{"formula": "BaSrMnS₃", "sg": "Cmcm", "xc": "r2SCAN+rVV10 shifted to the HSE06 gap", "refractive index n along [100] at λ = 589 nm": 2.31, "refractive index at 589 nm for light polarized along b": 2.24, "refractive index n_c at 589 nm": 2.27}
{"formula": "C₈H₇NO₄S", "sg": "P1̄", "xc": "r2SCAN+rVV10 shifted to the HSE06 gap", "refractive index at 589 nm in a direction 33° from the a axis": 1.56, "n at 589 nm along the indicatrix axis 33° from the crystallographic c axis": 1.99, "real part of the refractive index at 589 nm with the electric field 33° off the b axis": 2.74}
{"formula": "LaAgW2O8", "sg": "P-1", "xc": "r2SCAN shifted to the HSE06 gap", "real part of the refractive index at 589 nm with the electric field 19° off the b axis": 2.10, "refractive index at 589 nm in a direction 16° from the a axis": 2.20, "refractive index at 589 nm for light polarized nearly perpendicular to the ab plane": 2.36}
{"formula": "KTaMoO₆", "sg": "P3", "xc": "r2SCAN shifted to the HSE06 gap", "n_o(589 nm)": 2.12, "refractive index n_c at 589 nm": 1.86}
{"formula": "WMo₃Te₆Se₂", "sg": "P3m1", "xc": "r2SCAN+rVV10 shifted to the HSE06 gap", "n_o(589 nm)": 5.01, "refractive index n_c at 589 nm": 4.05}
{"formula": "KAg2Zn2Cl7", "sg": "R32", "xc": "r2SCAN+rVV10 shifted to the HSE06 gap", "n_o(589 nm)": 1.62, "refractive index n_c at 589 nm": 1.56}
{"formula": "BaSn₂O₃", "sg": "Imma", "xc": "r2SCAN shifted to the HSE06 gap", "refractive index n along [100] at λ = 589 nm": 2.60, "refractive index at 589 nm for light polarized along b": 2.65, "refractive index n_c at 589 nm": 2.35}
{"formula": "Ca3Fe4V6O24", "sg": "P-1", "xc": "r2SCAN+U shifted to the HSE06 gap", "refractive index at 589 nm in a direction 52° from the a axis": 2.12, "n at 589 nm along the indicatrix axis 23° from the crystallographic c axis": 2.16, "real part of the refractive index at 589 nm with the electric field 30° off the b axis": 2.18}
{"formula": "DyAl₃(BO₃)₄", "sg": "R32", "xc": "r2SCAN shifted to the HSE06 gap", "n_o(589 nm)": 1.75, "refractive index n_c at 589 nm": 1.69}
{"formula": "KAgZnSe2", "sg": "Cmme", "xc": "r2SCAN+rVV10 shifted to the HSE06 gap", "refractive index n along [100] at λ = 589 nm": 2.53, "refractive index at 589 nm for light polarized along b": 2.43, "refractive index n_c at 589 nm": 2.53}
{"formula": "BaNiCo₂F₈", "sg": "P1̄", "xc": "r2SCAN+U shifted to the HSE06 gap", "real part of the refractive index at 589 nm with the electric field 50° off the b axis": 1.52, "refractive index at 589 nm in a direction 42° from the a axis": 1.54, "n at 589 nm along the indicatrix axis 32° from the crystallographic c axis": 1.56}
{"formula": "BaHgNpBr₆", "sg": "P312", "xc": "r2SCAN+rVV10 shifted to the HSE06 gap", "n_o(589 nm)": 1.86, "refractive index n_c at 589 nm": 1.83}
{"formula": "YAcPuO₆", "sg": "P3̄1c", "xc": "r2SCAN shifted to the HSE06 gap", "n_o(589 nm)": 2.14, "refractive index n_c at 589 nm": 1.97}
{"formula": "LiMnInCl₄", "sg": "P2₁/m", "xc": "r2SCAN+U+rVV10 shifted to the HSE06 gap", "refractive index at 589 nm in a direction 6° from the a axis": 1.96, "refractive index at 589 nm for light polarized along b": 1.96, "refractive index at 589 nm for light polarized nearly perpendicular to the ab plane": 2.03}
{"formula": "SrLa₂Br₈", "sg": "C2/m", "xc": "r2SCAN+rVV10 shifted to the HSE06 gap", "n at 589 nm along the indicatrix axis 38° from the crystallographic c axis": 1.93, "refractive index at 589 nm in a direction 37° from the a axis": 1.99, "refractive index at 589 nm for light polarized along b": 2.02}
{"formula": "LaVN₃", "sg": "P1", "xc": "r2SCAN shifted to the HSE06 gap", "n at 589 nm along the indicatrix axis 32° from the crystallographic c axis": 3.29, "refractive index at 589 nm in a direction 42° from the a axis": 3.77, "refractive index at 589 nm in a direction 50° from the a axis": 4.06}
{"formula": "RbAg2BiBr6", "sg": "R3", "xc": "r2SCAN+rVV10 shifted to the HSE06 gap", "n_o(589 nm)": 2.18, "refractive index n_c at 589 nm": 2.17}
{"formula": "CuSbF5", "sg": "C2/c", "xc": "r2SCAN+rVV10 shifted to the HSE06 gap", "refractive index at 589 nm for light polarized along b": 1.56, "refractive index at 589 nm in a direction 3° from the a axis": 1.64, "refractive index at 589 nm for light polarized nearly perpendicular to the ab plane": 1.71}
{"formula": "NpTiI₆", "sg": "P3̄1m", "xc": "r2SCAN+U+rVV10 shifted to the HSE06 gap", "n_o(589 nm)": 2.25, "refractive index n_c at 589 nm": 2.84}
{"formula": "BaSr2I6", "sg": "C2/m", "xc": "r2SCAN+rVV10 shifted to the HSE06 gap", "refractive index at 589 nm in a direction 42° from the a axis": 1.90, "refractive index at 589 nm for light polarized along b": 1.93, "n at 589 nm along the indicatrix axis 46° from the crystallographic c axis": 1.93}
{"formula": "Ti₂NiPdSn₂", "sg": "Pm", "xc": "r2SCAN shifted to the HSE06 gap", "refractive index at 589 nm in a direction 27° from the a axis": 4.70, "n at 589 nm along the indicatrix axis 17° from the crystallographic c axis": 4.81, "refractive index at 589 nm for light polarized along b": 4.92}
{"formula": "IrAsCl₂", "sg": "P3m1", "xc": "r2SCAN shifted to the HSE06 gap + spin-orbit coupling", "n_o(589 nm)": 2.79, "refractive index n_c at 589 nm": 2.56}
{"formula": "ZrGeF₆", "sg": "Cmme", "xc": "r2SCAN+rVV10 shifted to the HSE06 gap", "refractive index n along [100] at λ = 589 nm": 1.71, "refractive index at 589 nm for light polarized along b": 1.71, "refractive index n_c at 589 nm": 1.66}
{"formula": "K₂SiAs₂", "sg": "Ibam", "xc": "r2SCAN+rVV10 shifted to the HSE06 gap", "refractive index n along [100] at λ = 589 nm": 2.51, "refractive index at 589 nm for light polarized along b": 2.65, "refractive index n_c at 589 nm": 3.17}